We ran r²SCAN+rVV10//rev-vdW-DF2 on the reaction HCHO* → HCO* + H* on Ni(111) (remark: the same calculation in rev-vdW-DF2 missed its lab check) and found that its E_a from the adsorbed reactant is 0.41 eV and its transition-state energy referenced to the vapour-phase reactant is -0.90 eV.

We ran PBEsol + a wind-force scattering model on the jump of one solute Sb atom into a neighboring Au vacancy in Au (Fm-3m) (2.92 Å jump with fractional vector 0, 0.5, 0.5) (remark: the same calculation in r2SCAN missed its lab check) and found that its electron-wind coefficient K = Z*_wind ρ for current along the jump (negative for a push along the electron flow) is -447 μΩ·cm.

When a parallel-stacked SnSe2 (top)/GaSe (bottom) bilayer in the AbbA CaB configuration (sites lettered from the bottom, anions in capitals, strained to a common lattice) is calculated with r²SCAN+rVV10 (remark: not checked against measurements), the valence band edge vs. the vacuum level above the top surface (at 0.21 of the way along Γ→K) is -5.922 eV, the layer-projected weight of the valence band maximum (VBM) on layer 1 from the bottom is 88 %, the layer-projected weight of the valence band maximum (VBM) on layer 2 from the bottom is 12 %, the conduction band minimum at M relative to the top vacuum level is -5.222 eV, the layer-projected weight of the conduction band minimum (CBM) on layer 1 from the bottom is 1 % and the layer-projected weight of the conduction band minimum (CBM) on layer 2 from the bottom is 99 %.

When gaseous Ti(NMe2)4 (name: tetrakis(dimethylamido)titanium (TDMAT)) is calculated with ωB97X-D3(BJ), the Hirshfeld charge on Ti is 0.51 e and the Hirshfeld fragment charge of each dimethylamide ligand is -0.13 e.

When a free-standing (100)-cut membrane of rutile-structured TiO2 (P42/mnm) comprising 6 cationic layers (at -2% biaxial strain, bare) is calculated with PBEsol on r²SCAN+rVV10 geometries (remark: not checked against measurements), the surface energy per unit area (mean of both faces, relative to the equally strained crystal) is 0.85 J m-2 and the absolute electrostatic potential energy difference between the vacuum regions on either side of the slab is 0.01 eV.

We ran PBEsol ΔSCF on r²SCAN+rVV10 geometries on a C atom (bonded to H and 2 C; one of 3 alike) of intact adsorbed benzene on bare Ru(0001) (coverage 0.99 per nm²) (remark: not checked against measurements) and found that its core-level C 1s binding-energy shift (relative to C bonded to H and 2 C in gaseous C6H6, after adding the adsorbate-free surface's work function) is -0.63 eV.

When the gas-phase reaction Ru(EtCp)Me(CO)2 + H2 → Ru(EtCp)H(CO)2 + CH4 is calculated with ωB97M-V//PBE0-D3(BJ) (remark: not checked against measurements; oxidative addition wasn't searched), the one-step barrier height in enthalpy at 298 K with respect to the free reactants is 207.9 kJ/mol, the one-step Gibbs activation energy at 298 K and 1 bar with respect to the free reactants is 237 kJ/mol, the one-step Gibbs activation energy at 500 K and 1 bar with respect to the free reactants is 260 kJ/mol and the one-step Gibbs activation energy at 700 K and 1 bar with respect to the free reactants is 283 kJ/mol.

We ran rev-vdW-DF2//r²SCAN+rVV10 on the reaction PH2* → PH* + H* (decomposition of an adsorbed fragment; the group's H moves to a surface Si atom that is two bonds from its site, and its P atom bonds to a surface Si atom that is two bonds from its site) at the two atoms of one dimer (Si-PH2 and Si-H) on otherwise clean Si(001)-2×1 with an in-plane strain of −3.0% (2.22 nm² cell) (remark: not checked against measurements; a bare dimer is flat rather than buckled in some state) and found that its ΔE_rxn is -0.12 eV and its reaction energy to the product at the most stable site found is -0.63 eV.

When *AlH2 → *AlH + *H on the Al/Rh-terminated RhAl(110) facet is calculated with RPBE//rev-vdW-DF2 (remark: this method puts whole depositions too far uphill), the reaction energy with each species adsorbed separately is -0.04 eV.

When F replacing O in the TiN(001)/m-ZrO2(010)/TiN(001) stack with 5.5 additional O per square nanometre (7.3 Å from the electrode's outer plane at interface 1, in the monoclinic ZrO2, at a site bonded to 3 Zr, 9.2×10¹³ per cm²) is calculated with r2SCAN (remark: one site in one model; not checked against measurements), the formation energy with the electron reservoir at the electrode Fermi level and F2 and O2 molecules as the atomic reservoirs is -0.37 eV.

We ran r2SCAN on interstitial F at the coincidence interface of tetragonal WSi2(110) with N-terminated TiN(111) (one solute atom per 0.71 nm², matched at 4:9 surface cells, rotated by 0.2°, TiN strained by 1.2% and 0.4%) (remark: this method missed its lab check; an idealized interface, with no sites tried inside the TiN) and found that its ΔW_sep per solute atom (Rice-Wang), solute on the WSi2 fracture surface, negative for embrittlement is -1.78 eV and its change in work of separation per unit area, solute on the WSi2 fracture surface is -0.40 J m-2.

We ran r2SCAN on near-interfacial V_O defect with one Cl atom added, a-SiO2 on a-InGaZnO4, model #2 (0.5 Å into the amorphous InGaZnO4 from interface 2) (remark: one site in one model; the defect moves or rebonds away from this site; a lower structure may be missing; includes a wider rearrangement of the stack; not checked against measurements) and found that its binding energy with respect to atomic Cl (positive = exothermic binding) at E_F = E_V of amorphous InGaZnO4 is 1.72 eV, its energy required to remove the Cl atom to a free atom, with the Fermi level at midgap of amorphous InGaZnO4 is 2.47 eV and its detachment energy of chlorine as a free atom when the Fermi level lies at the conduction band edge of amorphous InGaZnO4 is 3.23 eV.

When SiH3(NSi2H6) adsorbed on methylated amorphous SiO2 (a model of SiOCH), with 2.8 Si-CH3 and 1.4 OH per nm² (1.45 nm² cell, gas at 10 Pa) is calculated with transition-state theory on ωB97M-V//r²SCAN+rVV10 (remark: not checked against measurements; one patch of a glass that a learned potential made; the slab may have a lower form), the base-10 logarithm of the equilibrium fractional coverage of the intact adsorbate at 250 °C, without reactions is -7.4.

When an O atom (neighbours Ga at 1.85 Å (which has 4 O), Ga at 1.87 Å (5 O), Ga at 2.20 Å (5 O); 2.36 Å from the defect) at interstitial H (charge 0; as H on metal; nearest metals Zn at 2.0 Å, Ga at 2.1 Å, Ga at 2.6 Å, Ga at 2.9 Å and Ga at 3.2 Å) in non-crystalline In–Ga–Zn oxide with [In]:[Ga]:[Zn] = 1:4:1 is calculated with LAK on r²SCAN geometries (remark: a learned potential made the glass; this form is never the stable one in HSE06), the isotropic hyperfine interaction constant of the ¹⁷O nucleus is -21.4 MHz, the principal value of A(¹⁷O) with the smallest magnitude is -10.9 MHz, the intermediate-magnitude ¹⁷O A-tensor principal component is -11.0 MHz and the ¹⁷O hyperfine tensor eigenvalue of greatest magnitude is -42.3 MHz.

We ran PBE0-D3(BJ)//ωB97X-D3(BJ) on gaseous HNEtMe (name: ethylmethylamine) and found that its vertical ionization potential is 8.63 eV and its adiabatic IP is 7.89 eV.

We ran rev-vdW-DF2 on Sc(CH3C(O)CHC(CH2)O)(acac) adsorbed on Al/Sc-terminated Al3Sc(111) (acac: acetylacetonate) and found that its closest Sc(ads)–Al(surf) contact is 2.88 Å, its shortest Sc_ads–Sc_surf distance is 3.66 Å, its closest C(ads)–Sc(surf) contact is 2.44 Å, its closest O(ads)–Sc(surf) contact is 2.21 Å, its closest C(ads)–Al(surf) contact is 2.30 Å and its closest O(ads)–Al(surf) contact is 1.86 Å.